When tetragonal Ca5PdAu4 (P4/mmm) is calculated with PET-OMAD-S (machine-learned potential), the volume is 22.4 Å³/atom.
We ran PET-OMat-S (machine-learned potential) on monoclinic ordered TlCl0.6Br0.4 (C2/m) and found that its volume is 36.7 Å³/atom.
We ran DFT-PBEsol on tetragonal BaY4In5 (P4/mmm) and found that its volume is 27.4 Å³/atom.
We ran r²SCAN+SOC on hexagonal Zr4C2AsSe (P-6m2) and found that its volume is 16.5 Å³/atom.
We ran SevenNet-l3i5 (machine-learned potential) on triclinic Ta2VIr3Rh3Co3 (P-1) and found that its volume is 13.9 Å³/atom.
When tetragonal Cs2LiAgCl4 (P4mm) is calculated with DFT-PBEsol, the volume is 28.8 Å³/atom.
When monoclinic Mg2Zn3CdSe4Te2 (Cm) is calculated with DFT-PBEsol, the volume is 26.4 Å³/atom.
We ran DFT-PBEsol on monoclinic Sc2ZrTi3Nb2C8 (C2/m) and found that its volume is 11.0 Å³/atom.
When Mn3Fe2Co2 (R3m) is calculated with MACE-MPA-0 (machine-learned potential), the volume is 10.8 Å³/atom.
We ran r²SCAN+D3(BJ) on trigonal HfP2O6Cl2 (P-3m1) and found that its volume is 15.5 Å³/atom.
When trigonal LaPuBr6 (P-3) is calculated with PET-OMat-S (machine-learned potential), the volume is 31.3 Å³/atom.
We ran DFT-r2SCAN on orthorhombic Cs4H3Br (Pmmm) and found that its volume is 38.3 Å³/atom.